[DFT-PBEsol] Zn4MgSe2Te3 (R3m, no. 160), +2% uniaxial deformation along [11-20]: hole effective mass (harmonic mean over directions) = 0.226 m₀, E_strained − E_unstrained = 1.825 meV/atom, uniaxial normal stress (compression negative) = 1.144 GPa
[LAK] Be4CdS3Te2 (Imm2, no. 44): hole effective mass (harmonic mean over directions) = 0.452 m₀
[r²SCAN+D3(BJ)] Sn2TeSe6 (P-31m, no. 162): hole effective mass (harmonic mean over directions) = 0.966 m₀, shear modulus (VRH average) = 16.54 GPa, polycrystalline Young's modulus (Hill) = 41.99 GPa, elastic stiffness coefficient c11 = 92.61 GPa, elastic stiffness coefficient c12 = 32.44 GPa
[TPSS] Al3In2P5 (R3m, no. 160), (0001)-plane biaxial strain: -2%: hole effective mass (harmonic mean over directions) = 0.334 m₀
[HSE06+D3] HfZrSeO5 (Pm), -1.5% uniaxial strain along [010], other dimensions held (remark: doubtful): hole effective mass (harmonic mean over directions) = 0.588 m₀
[DFT-PBEsol] HgMgNa2F6 (R3, no. 146), ordered R3 structure with 77% unlike-atom pairs (remark: doubtful): hole effective mass (harmonic mean over directions) = 5.141 m₀
[r²SCAN+rVV10] PdSiSe3 (C2/m, no. 12), uniaxial strain ∥ [100]: +2%, transverse dimensions constant: hole effective mass (harmonic mean over directions) = 1.171 m₀
[DFT-PBEsol] In2TiF6 (C2/m): hole effective mass (harmonic mean over directions) = 0.665 m₀, median energy of optical transitions = 4.798 eV
[DFT-r2SCAN] CdZn2Sn3Se3Te3 (P31m, no. 157): hole effective mass (harmonic mean over directions) = 0.522 m₀
[DFT-r2SCAN] SnZrLaKO6 (I-4, no. 82), under biaxial strain of +2% in the (110) plane, other dimensions fixed: hole effective mass (harmonic mean over directions) = 1.744 m₀, E_strained − E_unstrained = 12.91 meV/atom, half-trace of the in-plane stress tensor (compression negative) = 7.520 GPa
[DFT-PBEsol] Li2CaSiTe4 (I-42m, no. 121): hole effective mass (harmonic mean over directions) = 0.372 m₀, shear modulus (VRH average) = 9.99 GPa, polycrystalline Young's modulus (Hill) = 26.85 GPa, elastic stiffness coefficient c11 = 48.68 GPa, elastic stiffness coefficient c12 = 15.46 GPa
[DFT (LDA)] SnS2, 2D slab: hole effective mass (harmonic mean over directions) = 0.429 m₀
[DFT-r2SCAN] Mg2Pb5S5Se2 (Cm): hole effective mass (harmonic mean over directions) = 0.280 m₀
[r²SCAN+rVV10] In2YAl2N5 (I-4m2): hole effective mass (harmonic mean over directions) = 0.769 m₀
[r²SCAN+D3(BJ)] C5H10CdN4O4S2 (P212121, no. 19), at a pressure of 2 GPa (remark: doubtful: two programs disagree under rVV10): hole effective mass (harmonic mean over directions) = 6.207 m₀
[DFT-PBEsol] SnZnO3 (R-3c, no. 167): hole effective mass (harmonic mean over directions) = 2.154 m₀
[DFT-r2SCAN] Hg2Zn5S7 (R3m): hole effective mass (harmonic mean over directions) = 0.477 m₀, shear modulus (VRH average) = 26.45 GPa, polycrystalline Young's modulus (Hill) = 70.53 GPa, elastic stiffness coefficient c11 = 103.3 GPa, elastic stiffness coefficient c12 = 51.98 GPa
[AK13] KBaP (F-43m) (remark: doubtful): hole effective mass (harmonic mean over directions) = 1.924 m₀
[MS2] corundum-type Mg4Ta2O9 (P-3c1), +3% biaxial strain in the (11-20) plane: hole effective mass (harmonic mean over directions) = 1.191 m₀
[DFT-PBEsol] MgCd2Te3 (Cc), +0.5% uniaxial strain along [010]: hole effective mass (harmonic mean over directions) = 0.239 m₀, E_strained − E_unstrained = 0.077 meV/atom, uniaxial normal stress (compression negative) = 0.187 GPa
[DFT (LDA)] SrHOF (P63mc, no. 186) (remark: doubtful: it relaxed to a cell whose proportions differ from the given one's by over 8%): hole effective mass (harmonic mean over directions) = 4.632 m₀
[GAM] chalcopyrite ZnGeP2, (110)-plane biaxial strain: -1.5%: hole effective mass (harmonic mean over directions) = 0.267 m₀, E_strained − E_unstrained = 5.330 meV/atom, half-trace of the in-plane stress tensor (compression negative) = -2.706 GPa; vs measured: unstrained ZnGeP2 (I-42d): hole mass 0.5 m_e (260 to 430 K, transport)
[TPSS] HfPtS3Te (P3m1), +1.5% uniaxial strain along [0001] (remark: doubtful): hole effective mass (harmonic mean over directions) = 1.939 m₀
[SCAN] CrFCl2 (Immm, no. 71): hole effective mass (harmonic mean over directions) = 1.904 m₀, maximum local spin moment = 2.872 Bohr magnetons
[OFR2] Ac2O3 (P-3m1, no. 164), (0001)-plane biaxial strain: -2%: hole effective mass (harmonic mean over directions) = 1.166 m₀, E_strained − E_unstrained = 10.39 meV/atom, half-trace of the in-plane stress tensor (compression negative) = -4.626 GPa
[PBEsol+D3(BJ)] C6H4ClN3 (P-1, no. 2), at a pressure of 1 GPa (remark: doubtful): hole effective mass (harmonic mean over directions) = 3.944 m₀
[mTASK] C3H12AlN (R3m) (remark: doubtful): hole effective mass (harmonic mean over directions) = 4.255 m₀
[DFT-PBEsol] monoclinic FeNbO4 (P2/c), +2% biaxial strain in the (001) plane, other dimensions held (remark: doubtful): hole effective mass (harmonic mean over directions) = 1.078 m₀
[mTASK] C18H10Cl2O2S2 (P21/c, no. 14) (remark: doubtful): hole effective mass (harmonic mean over directions) = 3.816 m₀
[DFT (LDA)] C12H12S4 (P21/c, no. 14), at a pressure of 8 GPa (remark: doubtful: the cell isn't fully relaxed): hole effective mass (harmonic mean over directions) = 0.459 m₀
[HSE06+D3] S (Cmcm, no. 63), at a pressure of 4.5 GPa (remark: doubtful): hole effective mass (harmonic mean over directions) = 0.445 m₀
[DFT-r2SCAN] Sn4Zn3PbSe2Te6 (Pm) (remark: doubtful: the gap is so narrow that the bands may be inverted): hole effective mass (harmonic mean over directions) = 0.356 m₀